Calculations on Gd3RuO7 (Cmcm) (U: 5, valence: 3) with r2SCAN+U, with Gd³⁺ and U = 5 eV yield an electronic band gap from Hubbard-corrected r2SCAN with 4f states included of 1.14 eV. With r2SCAN+U, with Gd³⁺ and U = 5 eV, we obtain for gadolinium zirconate pyrochlore (U: 5, valence: 3) an electronic band gap from Hubbard-corrected r2SCAN with 4f states included of 3.53 eV.